Simulation summary

crystal; space group; system; functional; result
BaZnF4; Cmc21; (010) surface, 7.3 Å film; B3LYP; calculated electronic band gap 7.14 eV
SnGe2O6; C2; Ag substituting for Sn, 1 in 4; DFT-r2SCAN; "lattice parameter a 8.800 Å; b-axis lattice constant 4.943 Å; c-axis length 6.011 Å; average distance from the impurity site to the 4 nearest atoms 2.014 Å; relative change in volume per atom -1.299 %"